Simulation summary

## a free-standing (011) film of 5 cation layers cut from polar orthorhombic (Pmn21) HfO2, indexed on a 3.4 × 5.1 × 3.8 Å cell, with 2 × (O replaced by NH) on each face per 43 Å² cell
LDA on r²SCAN+rVV10 geometries results
remark: not checked against measurements
polymorph energy of the bulk from which the slab was cut, measured from the monoclinic (P21/c) bulk: 101.0 meV per cation

## Y_Hf–V_O complex at the 180° (110) domain wall in orthorhombic Pca2_1 Hf₀.₅Zr₀.₅O₂, tetragonal pattern inverted, polar layers aligned, layer-by-layer cation ordering along c, defect charge q = +1, located at (0, 0, 0) and (0.25, -0.25, 0.25) of the non-polar parent cell, 3-coordinate O site, one defect per 74 Å² of wall, oxygen crossing the cation plane as the wall moves
r²SCAN on r²SCAN+rVV10 geometries results
remark: not checked against measurements; depends on the cell's width
E_b of the pristine domain wall (same wall area): 0.262 eV

## SiHI₂ on the Si-terminated (110) surface of Mo₃Si precovered with 5.9 O/nm², in-plane cell area 1.35 nm²
rev-vdW-DF2 results
remark: the layer rearranges into a higher form than its reference, and a lower one may exist
sum of net atomic Bader charges over the adsorbate: -0.21 e
adsorbate-induced work function change: -0.22 eV
highest harmonic wavenumber of the adsorbate: 2067 cm⁻¹

## amorphous phase of In-Ga-Zn-O with 3:1:1 cation stoichiometry, O atom (bonded to 2 In and 1 Zn at 1.91 to 2.12 Å), no defects, quench #6
r²SCAN with semicore states results
remark: such values missed their lab check; a learned potential made the glass
¹⁷O quadrupolar coupling constant C_Q: 4.27 MHz

## capacitor at V = 0 (film: wurtzite Al₀.₆₇Sc₀.₃₃N (0001), both electrodes: RuAl (001) with Ru termination), 8 cation planes thick, ordered alloy with zigzag chains of the rarer cation, CsCl-type RuAl strained to fit the film, abrupt single-domain model, polarized from bottom to top, with one N moved from the film's outermost layer into the electrode at the bottom interface, one per 83 Å², neutral cell, planes counted from the interface that the polarization points away from
r²SCAN+rVV10 results
remark: not checked against measurements; the electrode is strained by up to 5.5%
mean QTAIM charge of the cations in cation plane 7: 2.22 e
mean QTAIM charge of the cations in cation plane 8: 2.12 e

## Ru(0001), with a quarter layer of O in hcp hollows (2×2), gain peak (mostly the antisymmetric deformation of CH3 bonded to N; the lower in wavenumber of 2 such) in the infrared difference spectrum (after less before, reacting groups only, field normal to the surface, 20 cm-1 line width) of the step Ti(NMe2)4 → Ti(NMe2)3* + NMe2*, in-plane cell area of 1.0 nm²
r²SCAN+rVV10 results
remark: such values missed their lab check in r2SCAN+rVV10; the product may have lower forms
ω_harm: 1472 cm⁻¹

## amorphous InZnO_x (In/Zn = 1/5), In atom (with a share of the trapped electrons; neighbours O at 2.16, 2.18, 2.18 and 2.29 Å; nearest metal Zn at 2.65 Å; 2.1 Å from the defect) at an O vacancy holding one H (charge -1; as H on metal; the missing O was bonded to 1 In and 3 Zn; nearest metals Zn at 1.6 Å, Zn at 1.9 Å, In at 2.1 Å, Zn at 2.5 Å and Zn at 3.1 Å)
r2SCAN meta-GGA results
remark: not checked against measurements; a learned potential made the glass; it may ionize in a larger cell; metals trap two of the electrons, and in HSE06 such forms are almost never as stable as charge +1; without the cell's charged background, about 0.2 eV higher per unit of positive charge; with the core hole its sign may differ
initial-state In 1s core-level shift (CLS) from the mean In binding energy in the defect-free film: -0.02 eV
In 1s binding energy shift without final-state effects, relative to the same atom in the absence of the defect: -0.16 eV

## 4H-SiC (P6₃mc, No. 186), complex of P on the Si site and O in an interstitial position, 4H polytype, charge -1, Cs symmetry, local vibrational mode: the 5th highest of 5, mostly of atoms other than the defect's O and P, in a phonon gap
r2SCAN meta-GGA results
fractional contribution to the mode kinetic energy from a C neighbour 1.89 Å away from the P of the defect: 0.55
kinetic energy distribution (KED) fraction for the P atom in the defect: 0.07
fractional contribution to the mode kinetic energy from a Si neighbour 1.78 Å away from the O of the defect: 0.06
mode kinetic energy fraction on the larger contributor of 2 nearby C atoms: 0.03
fraction of the mode's kinetic energy on a nearby C atom (smaller contribution of 2 such atoms): 0.02

## Si-O bond breaking by HF(aq) in SiO₂ modeled as a Si(OH)F₂-OSiH₃ cluster, 2 additional explicit water molecules, 1 M etchant, associative mechanism
ωB97M-V/SMD//B3LYP-D4 results
remark: this method missed its lab check
E_elec(RC) rel. to isolated reactants: -30.5 kJ mol⁻¹
electronic energy change from the isolated reactants to the first TS (silicon–fluorine bond formation and hydrogen transfer): -21.9 kJ mol⁻¹
E_el(INT1, adduct) − E_el(separated reactants): -48.7 kJ mol⁻¹
ΔE(TS2, H transfer) relative to separated reactants: -30.3 kJ mol⁻¹
INT2 (adduct) electronic energy relative to infinitely separated reactants: -33.2 kJ mol⁻¹
TS3 electronic energy (Si-O bond breaks, vs. free reactants): -29.9 kJ mol⁻¹

## amorphous In-Ga oxide (In:Ga = 1:1), In atom (bonded to 5 O; 2.54 Å from the defect) at interstitial H (charge -1; as a hydroxyl; nearest metals Ga at 2.5 Å, In at 2.5 Å, In at 2.7 Å, In at 2.7 Å and In at 2.8 Å)
r2SCAN meta-GGA results
remark: not checked against measurements; a learned potential made the glass; it may ionize in a larger cell; metals trap two of the electrons, and in HSE06 such forms are almost never as stable as charge +1; includes a lasting rearrangement of the glass; without the cell's charged background, about 0.2 eV higher per unit of positive charge; with the core hole its sign may differ
initial-state In 1s core-level shift (CLS) from the mean In binding energy in the defect-free film: 0.06 eV
In 1s binding energy shift without final-state effects, relative to the same atom in the absence of the defect: 0.36 eV

## gas-phase formation of Mo(OH)₃F₃ and HF from Mo(OH)₂F₄ and H₂O by protonolysis
transition-state theory with Eckart tunneling on ωB97M-V//ωB97X-D3(BJ) results
remark: this method missed its lab check on rates
high-pressure-limit log₁₀(reaction efficiency per collision) at 100 °C: -11.8
high-pressure-limit log₁₀(reaction efficiency per collision) at 200 °C: -10.5
high-pressure-limit log₁₀(reaction efficiency per collision) at 300 °C: -9.6
high-pressure-limit log₁₀(reaction efficiency per collision) at 400 °C: -8.9

## beta-Ga₂O₃ (C2/m, No. 12), complex of Al on the Ga site and Zn on the Ga site, charge +1, spin 1, on the Ga site with 4 O at a mean 1.84 Å and the Ga site with 6 O at a mean 2.00 Å, about C1 symmetry, nucleus: O with 3 Ga at 1.87 to 2.03 Å, 3.91 Å from the atom with the most spin
HSE06 hybrid DFT results
principal component of A(¹⁷O) with the smallest absolute value: -7.51 MHz
¹⁷O HFC principal value A_ii (second largest in magnitude): -7.60 MHz
¹⁷O A-tensor eigenvalue of largest magnitude: -70.8 MHz
core correction A_1c to the ¹⁷O Fermi-contact hyperfine coupling: 18.0 MHz

## zinc-blende Si₀.₅Ge₀.₅, complex of C on the Si site and a Si vacancy defect, an ordered alloy, charge +1, Cs symmetry, local vibrational mode: the 2nd highest of 3
RPBE at r²SCAN's lattice results
remark: the cell may be too small; may depend on the cell's size and k-points
harmonic vibrational wavenumber: 524 cm⁻¹

## gaseous TaO, name: tantalum monoxide
binary-encounter-Bethe (BEB) theory on G0W0 levels//ωB97X-D3(BJ) results
remark: not checked against measurements
⟨σ_ion v⟩ for Maxwellian electrons at kT_e = 2 eV: 8.6e-16 m³/s
⟨σ_ion v⟩ for Maxwellian electrons at kT_e = 3 eV: 4.5e-15 m³/s
⟨σ_ion v⟩ for Maxwellian electrons at kT_e = 5 eV: 2e-14 m³/s
⟨σ_ion v⟩ for Maxwellian electrons at kT_e = 10 eV: 7.4e-14 m³/s

## GaP, complex of Mg on the Ga site and Zn on the Ga site, charge -1, spin 1/2, about Cs symmetry, nucleus: P with 4 Ga at 2.35 to 2.37 Å, 3.73 Å from the atom with the most spin, mean of 2 alike
PBEsol on HSE06 geometries results
remark: probably depends on the cell's size
net unpaired spin inside the atomic Voronoi polyhedron: 0.025 electrons

## interstitial Ir in amorphous Y₂Si₂O₇, net charge +1, mean of the cells
r2SCAN meta-GGA results
remark: a learned potential made the glass
Bader charge of Ir at the transition state of migration: 0.45 e
total magnetization at the diffusion saddle point: 0.0 μ_B
distance from Ir to its nearest atom at the transition state of migration: 2.01 Å
distortion energy of the amorphous matrix at the saddle point for migration: 3.05 eV

## initially bare Ag(111), after adsorbing 20.8 H per nm², removal of one surface atom as Ag(g), 0.86 nm² cell
RPBE//r²SCAN+rVV10 results
remark: not checked against measurements; a rebuilt layer, which a real surface needn't reach; an upper bound
E_removal (easiest site found, any ligands from the surface): 2.22 eV

## α-cristobalite SiO₂(101) with a single-silanol surface concentration of 4.9 × 10¹⁴ cm⁻², reaction O-BH2* + H2O → O-BH(OH)* + H2 (co-reactant's ligand exchange; following O-H* + BH3 → O-BH2* + H2; the grafted B is bonded to one O of the surface), in-plane supercell area of 1.63 nm²
HSE06-D3(BJ)//r²SCAN+rVV10 with a CCSD(T) cluster correction results
remark: r2SCAN+rVV10 missed its lab check on barriers
barrier height ΔE‡ referenced to the adsorbed reactant state: 1.03 eV
relative energy of the TS (separated reactants = 0): 0.21 eV
backward activation energy from the adsorbed product complex: 1.57 eV

## zinc-blende BP (F-43m), Re on B's site
HSE06 hybrid DFT results
remark: a charge may not be stable
highest thermodynamically stable charge state: 1 e
lowest charge state that is stable: 0.00 e

## Al₇BN₈ (Cm, No. 8), Ni in an interstitial position, alloy with an ordered atomic arrangement
HSE06 hybrid DFT results
remark: a lower state may be missing; this method missed its lab check on levels
ZPL of the conduction-band-to-defect transition (initial charge state +1): 2.72 eV
relaxation energy E_rel (electron capture, initial charge +1): 0.91 eV
mean phonon energy ħω for electron capture at q = +1: 84 meV
S (Huang–Rhys, lower bound) for e⁻ capture at q = +1: 10.8
classical electron capture barrier ΔE_b (initial charge +1): 0.91 eV
peak photon energy emitted if electron capture by the +1 charge state is radiative: 1.82 eV

## amorphous InGaO_x (In/Ga = 1/5), O atom (neighbours Ga at 1.81 Å (which has 4 O), Ga at 1.85 Å (4 O), Ga at 1.97 Å (5 O)), non-defective cell, melt-quench realization 1, spectrum broadened by 1 eV, photon energies calibrated using the experimental ZnO peak
r²SCAN with half a core hole results
remark: not checked against measurements; a learned potential made the glass
O K-edge absorption cross section at the 1st of 2 peaks: 1.27 Mb
absolute height of the 2nd of 2 peaks in the oxygen K-edge absorption spectrum: 0.49 Mb

## thermal ALD of Pt on Pt(111) from Pt(CH3)3Cp, then HI, then H2, doses: 10 Pa for 2 s then 100 Pa for 10 s then 100 Pa for 10 s, with 5 s purges
a mean-field microkinetic model on optB88-vdW//rev-vdW-DF2 (worse than guessing on published processes) results
remark: this model missed its lab check; the precursor already loosens a ligand as it lands; the model has no sink for the precursor's carbon, so any that stays limits growth; no growth of Pt, with solid C favoured; that may be false, as this functional puts deposition too far uphill; a gap in growth may be false, as a full layer can jam in the model
net growth per cycle (GPC) of Pt at 200 °C: 0.00 atoms/nm²
net growth per cycle (GPC) of Pt at 300 °C: 0.00 atoms/nm²

## InGaZnO₄ in the amorphous state, Zn atom (bonded to 3 O and 1 H; to 4 O without the defect; 1.65 Å from the defect) at an O vacancy holding one H (charge -1; as H on metal; the missing O was bonded to 2 In and 2 Zn; nearest metals Zn at 1.8 Å, Zn at 2.0 Å, In at 2.1 Å, In at 2.6 Å and Zn at 3.8 Å)
HSE06 on r²SCAN geometries results
remark: such values missed their lab check; a learned potential made the glass; it may ionize in a larger cell; metals trap two of the electrons, and in HSE06 such forms are almost never as stable as charge +1; the sign means little, as η is near 1
QCC C_Q for Zn-67: 21.2 MHz

## AlF₂I adspecies on the Al termination of NiAl(100)
optB88-vdW//rev-vdW-DF2 results
remark: the same calculation in rev-vdW-DF2 missed its lab check
surface binding energy of the adsorbate, E_b (negative if bound): -2.97 eV
formation energy relative to Al(s), HF(g), HI(g) and H₂(g): -6.66 eV